First-principles data

Crystal & Symmetry & Functional & Theoretical E$_{gap}$ [eV] & expt. \\
\hline
Ta$_{2}$O$_{5}$ & No. 12 & HSE06 & 3.83 & Ta2O5 (phase not stated): band gap 3.9 eV \\